Computed values

transition-state theory on HSE06-D3(BJ)//r2SCAN+rVV10 run on amorphous HfO2 with 6.7 OH per nm², Hf(NO3)4 adsorbed on a full inhibitor layer of acetic acid (bound by AcOH + OH* → C2H3O2* + H2O; 6.7 per nm²), less one molecule per cell,, 1.19 nm² cell, gas at 10 Pa (remark: not checked against measurements; one patch of a glass that a learned potential made; with estimated vibrations) finished: log10 θ_mol,eq (fractional, non-reactive) at 250 °C = -2.7
transition-state theory on rev-vdW-DF2//r2SCAN+rVV10 run on TiN(111) capped by 1 ML O in the next-layer N positions, with one in three O bearing H, tricarbonyl(trimethylenemethane)ruthenium adsorbed on a full inhibitor layer of 3-hexyne (bound by hexyne + H* → C6H11*; 3.1 per nm²), 1.62 nm² cell, gas at 10 Pa (remark: not checked against measurements; with estimated vibrations) finished: log10 θ_mol,eq (fractional, non-reactive) at 250 °C = -11.2
transition-state theory on r2SCAN+rVV10 run on clean (110) facet of W, (cyclopentadienyl)tris(dimethylamido)hafnium adsorbed on a full inhibitor layer of butanethiol (bound by BuSH → C4H9S* + ½ H2; 6.1 per nm²), less one molecule per cell,, 1.48 nm² cell, gas at 10 Pa (remark: not checked against measurements; the reference layer relaxed to a lower form; with estimated vibrations) finished: log10 θ_mol,eq (fractional, non-reactive) at 250 °C = -9.9
transition-state theory on rev-vdW-DF2//r2SCAN+rVV10 run on low-cristobalite SiO₂(101) carrying 4.9 surface-bound OCH₃ species per nm², HfCl4 adsorbed, 1.63 nm² cell, gas at 10 Pa (remark: not checked against measurements) finished: log10 θ_mol,eq (fractional, non-reactive) at 250 °C = -6.9